DFT results

| Compound | System | Theory | Remark | Mean bond distance of the stretching bonds [angstrom] |
|---|---|---|---|---|
| α-cristobalite SiO2(101) with 4.9 single silanols per nm² | band of the Si-O stretch of O bonded to Mo and Si (mixed with the Mo-O stretch of O bonded to Mo and Si; one mode per cell) at the reacting site after the step O-MoCl4* + H2O → O-MoCl3(OH)* + HCl (earlier: MoCl5 binds at O-H and loses Cl as HCl), 1.6 nm² cell | PBEsol | the product may have lower forms | 1.673 |